Crystal, Space group, Case, Functional, Remark, Result
monoclinic Ga2AlB2N5, Cm, -, DFT-r2SCAN, -, atomic volume 9 Å³ per atom
monoclinic AgHgAlTe3, Cm, -, DFT-PBEsol, -, atomic volume 31 Å³ per atom
rhombohedral ordered Sn0.4Si0.6, R3m, -, r2SCAN+SOC, -, E_f 0.1 eV per atom
tetragonal NiGa2Se4, I-42m, -, DFT-PBEsol, -, calculated E_gap 0.0 eV
MgZn2S3, P3m1, -, CAM-B3LYP, -, minimum optical phonon frequency ω_min at the Γ point (imaginary modes negative) 43.32 1/cm
orthorhombic H2HgNCl, Pmma, "ε_[010] = -1%, uniaxial", MACE-MPA-0+D3(BJ) (machine-learned potential), -, minimum optical phonon frequency ω_min at the Γ point (imaginary modes negative) 40.29 1/cm
cubic PdSi2, Fm-3m, -, LAK, -, E_f 0.1 eV per atom
hexagonal Sc2N, P6_3mc, under biaxial strain of +1.2% in the (11-20) plane, DFT-r2SCAN, -, out-of-plane strain normal to (11-20) -0.530 %
Hg2BeSSe2, P3m1, -, DFT-PBEsol, without LO-TO splitting, highest Γ-point phonon frequency 592 1/cm
rhombohedral BaAlGaB2O7, R3, "ε_[11-20] = -1.2%, uniaxial", DFT-HSE06, -, calculated lowest direct bandgap 6.150 eV
monoclinic MgIn2Cl4, C2/m, -, r2SCAN+rVV10, without LO-TO splitting, highest Γ-point phonon frequency 300 1/cm
monoclinic ordered Sb1.5As2.5Ga0.5Al0.5, Cm, -, DFT-PBEsol, -, mean Sb–neighbor distance (4 nearest neighbors) 2.762 Å